Within HSE06, the O_N-Li_Ga associate in wurtzite gallium nitride [P63mc] (charge +1, spin 1, about C1 symmetry, nucleus: Ga with 4 N at 1.93 to 1.95 Å, 1.95 Å from the atom with the most spin, the highest in isotropic coupling's size of 3 such) (remark: the isotropic part lacks core polarization) is found to have a Fermi contact term for ⁶⁹Ga of -55.8 MHz and a ⁶⁹Ga anisotropic hyperfine parameter b (A∥ = a + 2b) of 1.46 MHz.